{"compound": "gaseous InH(OtBu)", "system": "name: (tert-butoxo)hydridoindium", "method": "binary-encounter-Bethe (BEB) theory on G0W0 levels//ωB97X-D3(BJ)", "remark": "not checked against measurements", "ionization rate constant Kiz for Maxwellian electrons at Te = 2 eV [m³/s]": 6.2e-16, "ionization rate constant Kiz for Maxwellian electrons at Te = 3 eV [m³/s]": 4.3e-15, "ionization rate constant Kiz for Maxwellian electrons at Te = 5 eV [m³/s]": 2.6e-14, "ionization rate constant Kiz for Maxwellian electrons at Te = 10 eV [m³/s]": 1.3e-13}
{"compound": "gaseous Sc(MeCp)2", "system": "name: bis(methylcyclopentadienyl)scandium", "method": "binary-encounter-Bethe (BEB) theory on G0W0 levels//ωB97X-D3(BJ)", "remark": "not checked against measurements", "ionization rate constant Kiz for Maxwellian electrons at Te = 2 eV [m³/s]": 3.2e-15, "ionization rate constant Kiz for Maxwellian electrons at Te = 3 eV [m³/s]": 1.5e-14, "ionization rate constant Kiz for Maxwellian electrons at Te = 5 eV [m³/s]": 6.7e-14, "ionization rate constant Kiz for Maxwellian electrons at Te = 10 eV [m³/s]": 2.8e-13}
{"compound": "gaseous Ga(MeCp)", "system": "name: (methylcyclopentadienyl)gallium", "method": "binary-encounter-Bethe (BEB) theory on G0W0 levels//ωB97X-D3(BJ)", "remark": "not checked against measurements", "ionization rate constant Kiz for Maxwellian electrons at Te = 2 eV [m³/s]": 9.4e-16, "ionization rate constant Kiz for Maxwellian electrons at Te = 3 eV [m³/s]": 5.9e-15, "ionization rate constant Kiz for Maxwellian electrons at Te = 5 eV [m³/s]": 3.2e-14, "ionization rate constant Kiz for Maxwellian electrons at Te = 10 eV [m³/s]": 1.4e-13}
{"compound": "gaseous SiFI3", "system": "name: fluorotriiodosilane", "method": "binary-encounter-Bethe (BEB) theory on G0W0 levels//ωB97X-D3(BJ)", "remark": "not checked against measurements", "ionization rate constant Kiz for Maxwellian electrons at Te = 2 eV [m³/s]": 8.4e-16, "ionization rate constant Kiz for Maxwellian electrons at Te = 3 eV [m³/s]": 6.4e-15, "ionization rate constant Kiz for Maxwellian electrons at Te = 5 eV [m³/s]": 3.7e-14, "ionization rate constant Kiz for Maxwellian electrons at Te = 10 eV [m³/s]": 1.7e-13}
{"compound": "gaseous BH2(NH3)", "system": "name: amminedihydridoboron", "method": "binary-encounter-Bethe (BEB) theory on G0W0 levels//ωB97X-D3(BJ)", "remark": "not checked against measurements", "ionization rate constant Kiz for Maxwellian electrons at Te = 2 eV [m³/s]": 1.2e-15, "ionization rate constant Kiz for Maxwellian electrons at Te = 3 eV [m³/s]": 5e-15, "ionization rate constant Kiz for Maxwellian electrons at Te = 5 eV [m³/s]": 1.9e-14, "ionization rate constant Kiz for Maxwellian electrons at Te = 10 eV [m³/s]": 6.6e-14}
{"compound": "gaseous PtBr2(CO)2", "system": "name: dibromodicarbonylplatinum", "method": "binary-encounter-Bethe (BEB) theory on Hartree-Fock orbitals with an ωB97M-V threshold", "remark": "not checked against measurements", "ionization rate constant Kiz for Maxwellian electrons at Te = 2 eV [m³/s]": 5.2e-16}
{"compound": "gaseous InMe2Et", "system": "name: ethyldimethylindium", "method": "binary-encounter-Bethe (BEB) theory on G0W0 levels//ωB97X-D3(BJ)", "remark": "not checked against measurements", "ionization rate constant Kiz for Maxwellian electrons at Te = 2 eV [m³/s]": 5.7e-16, "ionization rate constant Kiz for Maxwellian electrons at Te = 3 eV [m³/s]": 4.2e-15, "ionization rate constant Kiz for Maxwellian electrons at Te = 5 eV [m³/s]": 2.6e-14, "ionization rate constant Kiz for Maxwellian electrons at Te = 10 eV [m³/s]": 1.3e-13}
{"compound": "gaseous SiCl", "system": "name: chlorosilylidyne radical", "method": "binary-encounter-Bethe (BEB) theory on G0W0 levels//ωB97X-D3(BJ)", "remark": "not checked against measurements", "ionization rate constant Kiz for Maxwellian electrons at Te = 2 eV [m³/s]": 5.8e-16, "ionization rate constant Kiz for Maxwellian electrons at Te = 3 eV [m³/s]": 3.2e-15, "ionization rate constant Kiz for Maxwellian electrons at Te = 5 eV [m³/s]": 1.6e-14, "ionization rate constant Kiz for Maxwellian electrons at Te = 10 eV [m³/s]": 6.6e-14}